DFT results

Compound  Space group  Method  E_f [eV atom⁻¹]
CdZn3S4  Amm2  PET-MAD-S 1.6 (machine-learned potential)  -0.95